{"formula": "As diffusion in the fcc Cu matrix, away from grain boundaries", "xc": "DFT (r2SCAN)", "remark": "this method missed its lab check", "substitutional As energy relative to the most stable As site there [eV]": 0.00, "relative stability of the As_Cu–V_Cu pair (energy above the most stable As state there) [eV]": 0.84}